DFT results

The (101) surface of RhPb2 [I4/mcm] (11.0 Å film) was studied in optB88-vdW, where its electronic DOS in a window of about ±0.2 eV centered on the Fermi energy equals 0.636 states/eV per atom.
A (11-20)-oriented surface of 15R-zinc monosulfide (5.7 Å slab) was studied in DFT (PBEsol), where its mean nearest-neighbor separation equals 2.262 Å, its height difference between the highest and lowest nuclei in the film equals 4.071 Å and its closest atom–atom distance equals 2.233 Å.
The (0001) surface of ScHf3 [P63/mmc] (10.1 Å film) was studied in DFT (PBE), where its electronic DOS in a window of about ±0.2 eV centered on the Fermi energy equals 1.334 states/eV per atom.
Within DFT (PBEsol), a (001)-oriented surface of Hf3S4 [C2/m] (5.6 Å slab) is found to have a mean nearest-neighbor separation of 2.532 Å, a height difference between the highest and lowest nuclei in the film of 3.272 Å and a closest atom–atom distance of 2.506 Å.
A neutral Sn-on-Ge antisite in SnGeO2 [P4/nmm] (32-atom cell, from the pure elements) was studied in DFT (r2SCAN) (remark: doubtful: it includes the strain energy of another functional's geometry), where its E_form equals -0.6 eV.
A (110)-oriented surface of WAlAs [I4mm] (4.6 Å slab) was studied in DFT (PBE), where its electronic DOS in a window of about ±0.2 eV centered on the Fermi energy equals 0.896 states/eV per atom.
O substituting for N in rock-salt HfN [Fm-3m] (1 in 16) was studied in DFT (r2SCAN), where its substitutional energy equals -1.0 eV.
The neutral Si self-interstitial (Si_i) in Si4GeC3 [P-43m] (32-atom supercell, referenced to the pure elements) was studied in RPBE+D3 (remark: doubtful: it includes the strain energy of another functional's geometry), where its E_form equals 2.2 eV.